According to PET-OMat-S+D3(BJ) (machine-learned potential), the (110) surface of Si2N2O [Cmc21] (9.4 Å film) has a surface energy of 2.12 J/m^2.

According to HSEsol, Li2CdGeS4 [Pmn21, No. 31] has a calculated electronic band gap of 3.43 eV. Experiment gives Li2CdGeS4 (Pmn21) a band gap of 3.15 eV.

At the DFT-r2SCAN level, the (10-10) surface of NiAs-type CrSb [P63/mmc] (13.9 Å film) (remark: doubtful: it includes the strain energy of another functional's geometry) shows a surface energy of 0.95 J/m^2.

At the RPBE level, the Li2FCl (11-20) surface [P3m1, No. 156] (14.2 Å film) (remark: doubtful: it includes the strain energy of another functional's geometry) shows a surface energy of -0.10 J/m^2.

According to DFT-PBEsol, the (110) surface of B2 CoFe [Pm-3m] (9.9 Å film) has an electron work function of 5.00 eV.

According to PW91, YRe2SiC [Cmcm] has an electronic density of states near the Fermi level (within about 0.4 eV) of 0.509 states/eV per atom.

At the DFT-PBEsol level, ZnGeFe4O8 [F-43m, No. 216] shows a largest single-site spin moment (m_max) of 3.804 μ_B.

According to DFT-PBEsol, a vanadium-for-molybdenum substitution (site 2 of 3) in a sheet of TaMo3Se8 (1 in 9) has an electronic density of states near the Fermi level (within about 0.4 eV) of 0.461 states/eV per atom.